Simulation summary

AM05 run on Pb5SeTe4 (space group I4/mmm) finished: calculated largest energy gap near the Fermi level = 0.440 eV, calculated highest occupied to lowest unoccupied eigenvalue gap = 0.440 eV
PBEsol run on C4SiSn3 (space group P-43m), neutral silicon antisite on the tin site (Si_{Sn}), supercell size: 32 atoms finished: calculated largest energy gap near the Fermi level = 1.503 eV, calculated highest occupied to lowest unoccupied eigenvalue gap = 1.503 eV
vdW-DF run on Ge3Si5 (space group P1), indium-on-silicon substitution (In_{Si}) (site 5 of 5), substitution level 1/20 finished: calculated largest energy gap near the Fermi level = 0.216 eV, calculated highest occupied to lowest unoccupied eigenvalue gap = 0.000 eV
HSE06@PBE run on BaF6GaLi (space group P312), neutral fluorine-site vacancy (V_{F}), supercell size: 27 atoms finished: calculated largest energy gap near the Fermi level = 4.758 eV, calculated highest occupied to lowest unoccupied eigenvalue gap = 1.639 eV, net spin magnetic moment per cell = 1 μ_B, highest spin magnetic moment among all atomic sites = 0.280 μ_B